Calculated properties

Formula & Symmetry & Functional & Result \\
\hline
YSc2Zn2 & P4/mbm & DFT (r2SCAN) & colour CIELAB (L*) 76; colour CIELAB (a*) 3; colour CIELAB (b*) 8; colour CIELAB (C*) 9 \\
YEuGe$_2$O$_7$ & C2, monoclinic & r2SCAN shifted to the HSE06 gap & refractive index at 589 nm (at 14° from c) 1.73; refractive index at 589 nm (at 26° from a) 1.77; refractive index at 589 nm (along b) 1.77 \\